First-principles data

According to DFT (PBEsol), a neutral missing Ti atom (site 1 of 2) in Ti4CaO8 (space group R-3m, No. 166) (26-atom supercell, elemental reference states) has a ΔEf of 7.37 eV. According to r2SCAN meta-GGA, AlLiSe2 (space group P-4m2, No. 115) has an average volume per atom of 22.9 Å3/atom.